DFT results

Q: What does r2SCAN+rVV10 give for the TiN/o-ZrO2/TiN stack in short circuit ((001)-oriented Pca2_1 film, Ti-terminated (111) electrodes) (8 cation planes thick, rock-salt TiN strained to fit the film, abrupt single-domain model, polarization counted from cubic fluorite, with 1/2 O removed and 1/2 F added for each outermost cation at its top interface, polarized away from the top interface) (remark: not checked against measurements; includes any change in the interface's reconstruction)?
A: The energy change from the stoichiometric interface (relative to O2 and F2 at 0 K, uncorrected) is 0.91 eV per O replaced.

Q: What does PBEsol with a finer k-mesh on r2SCAN+rVV10 geometries give for a shorted capacitor of polar (Pca21) Hf0.5Zr0.5O2 (001) between RuAl(110) electrodes (8 cation planes thick, ordered alloy, CsCl-type RuAl strained to fit the film, abrupt single-domain model, polarization counted from cubic fluorite, with 1/2 O removed and 1/2 N added for each outermost cation at its top interface, polarized toward the top interface) (remark: not checked against measurements; includes any change in the interface's reconstruction)?
A: The energy change from the stoichiometric interface (relative to O2 and N2 at 0 K, uncorrected) is 2.25 eV per O replaced.

Q: What does PBEsol with a finer k-mesh on r2SCAN+rVV10 geometries give for a short-circuited Pt(111)/Hf0.5Zr0.5O2(111)/Pt(111) capacitor with the film in the ferroelectric Pca2_1 phase (6 cation planes thick, ordered alloy, fcc Pt strained to fit the film, abrupt single-domain model, polarization counted from cubic fluorite, with 1/2 O removed and 1/2 N added for each outermost cation at its top interface, polarized away from the top interface) (remark: not checked against measurements; an energy is sensitive to the k-mesh; an electrode reconstructed in the reference capacitor; includes any change in the interface's reconstruction)?
A: The energy change from the stoichiometric interface (relative to O2 and N2 at 0 K, uncorrected) is 2.76 eV per O replaced.